1. Bi2TeS2 in R3m, rhombohedral: r2SCAN+rVV10 Bi c-axis RMS displacement at 298 K 0.125 Å, rms vibrational amplitude of bismuth in a direction perpendicular to c at 298 K 0.108 Å, Te c-axis RMS displacement at 298 K 0.112 Å, rms vibrational amplitude of tellurium in a direction perpendicular to c at 298 K 0.107 Å, S c-axis RMS displacement at 298 K 0.115 Å, rms vibrational amplitude of sulfur in a direction perpendicular to c at 298 K 0.116 Å
2. ZnGa2O4 spinel, valence-band holes: PBEsol on HSE06 bands (remark: The mobility isn't shown to be converged with the carriers' mesh of wavevectors; Its two meshes differ by a factor of 1.5 or more, so the mobility and what follows from it may be far off; The power factor isn't converged with the carriers' mesh of wavevectors) effective DOS N_eff (T = 300 K) 110 ×10¹⁹ per cm³, S (model, 1e18 cm⁻³, 300 K) 750 μV/K, modeled maximum power factor at 300 K 37 μW/(cm K²), optical dielectric constant 3.70, static dielectric constant ε0 10.7, energy of the highest-frequency phonon mode 85 meV
3. Sc2Se3 in Immm, orthorhombic, 600 K: r2SCAN lattice thermal conductivity (kL) 3.5 W/m·K, isotope-pure lattice thermal conductivity (LTC) 3.5 W/m·K, κL at 100 nm grain size 2.5 W/m·K, thermal diffusivity due to phonons 2.1 mm²/s, ρc_v 1.67 MJ/(m³ K), heat-capacity-weighted mean anharmonic linewidth relative to frequency (%) 4.0
4. MgSc2HfN4 in P2/m, holes: HSE06+SOC Seebeck coefficient at 600 K and a carrier concentration of 1e+18 cm⁻³ 597 μV/K, Seebeck coefficient at 600 K and a carrier concentration of 1e+19 cm⁻³ 406 μV/K, Seebeck coefficient at 600 K and a carrier concentration of 1e+20 cm⁻³ 225 μV/K, Seebeck coefficient at 600 K and a carrier concentration of 1e+21 cm⁻³ 88 μV/K
5. BiFePtO6 in P-31c, trigonal, 300 K: r2SCAN+U wavenumber below which vibrational modes carry 50% of the heat current 62 1/cm, wavenumber below which vibrational modes carry 90% of the heat current 122 1/cm
6. CaGa2As2 in P6_3/mmc, hexagonal, valence-band holes: r2SCAN+SOC (remark: The undoped crystal's own electrons and holes change the coefficient by 10 μV/K or more up to 10¹⁸ per cm³ at 600 K and up to 10¹⁹ at 900 K, and the second set's often at heavier doping and lower temperature too. Those values hang on the gap, and on giving electrons and holes the same relaxation time. r2SCAN usually makes a gap too narrow. HSE06 gives these bands a gap of 0.47 eV) Seebeck coefficient at 600 K and a carrier concentration of 1e+18 cm⁻³ 147 μV/K, Seebeck coefficient at 600 K and a carrier concentration of 1e+19 cm⁻³ 181 μV/K, Seebeck coefficient at 600 K and a carrier concentration of 1e+20 cm⁻³ 67 μV/K
7. NiRhAs in P4/nmm, tetragonal: r2SCAN (remark: without LO-TO splitting) highest Γ-point phonon frequency 294 1/cm
8. Ti7VN8 in Fm-3m, Ti 2p core level, reference: titanium, in space group 194: r2SCAN BE relative to EF 454.81 eV, core-level shift (CLS) 1.01 eV, initial-state contribution to the core-level shift 1.10 eV, core-level shift due to final-state effects -0.09 eV